DFT results

## ZnMe2 adsorbed on hydroxylated anatase TiO2(001), with 4.7 terminal OH per nm², molecular adsorbate, areal density 0.78 nm⁻²
RPBE-D3//r2SCAN+rVV10 results
remark: not checked against measurements; the real surface's reconstruction is left out
adsorption energy E_ads (negative = exothermic): -0.52 eV

## EtOH adsorbed on α-cristobalite SiO2(101) with 4.9 single silanols per nm², molecular adsorbate, areal density 0.61 nm⁻²
r2SCAN+rVV10 results
remark: this method missed its lab check
adsorption energy E_ads (negative = exothermic): -0.87 eV

## MoOCl₄ on H-precovered Mo(110) (5.3 H/nm²), surface cell area 1.12 nm²
r2SCAN+rVV10//rev-vdW-DF2 results
remark: the same calculation in rev-vdW-DF2 missed its lab check on clean surfaces; an adsorbed state may be short-lived; it may split as it lands
E_ads (negative if bound): -6.51 eV
coverage-induced change in adsorption energy from the clean surface (positive if weaker): 0.29 eV

## HI on Al/Ni-terminated NiAl(110) with 10.7 preadsorbed O atoms/nm², surface cell area 0.94 nm²
r2SCAN+rVV10//rev-vdW-DF2 results
remark: the same calculation in rev-vdW-DF2 missed its lab check on clean surfaces; the surface itself rearranges; an adsorbed state may be short-lived
E_ads (negative if bound): -0.57 eV

## Ru(C2H5)Cp(CO)2 adsorbed on Ru(0001) precovered with 1.9 (Cp) per nm², 1.59 nm² cell
r2SCAN+rVV10//rev-vdW-DF2 results
remark: the same calculation in rev-vdW-DF2 missed its lab check on clean surfaces
E_ads (negative if bound): -3.31 eV
coverage-induced change in adsorption energy from the clean surface (positive if weaker): 0.00 eV

## acetylacetone (enol) adsorbed on a free monolayer of MoS2, molecular adsorbate, areal density 0.72 nm⁻²
rev-vdW-DF2//r2SCAN+rVV10 results
remark: not checked against measurements
adsorption energy E_ads (negative = exothermic): -0.51 eV

## 1,3-dimethylimidazol-2-ylidene adsorbed on hydroxylated monoclinic ZrO2(-111), with 4.5 bridging OH per nm², molecular adsorbate, areal density 0.75 nm⁻²
r2SCAN+rVV10 results
remark: not checked against measurements; a bond of the surface opens
adsorption energy E_ads (negative = exothermic): -1.56 eV

## adsorbed AsH₃ on the hydroxylated (1̄11) surface of monoclinic HfO₂, with 2.3 terminal and 2.3 bridging OH groups per nm², molecular adsorbate, areal density 0.76 nm⁻²
rev-vdW-DF2//r2SCAN+rVV10 results
remark: not checked against measurements
adsorption energy E_ads (negative = exothermic): -0.56 eV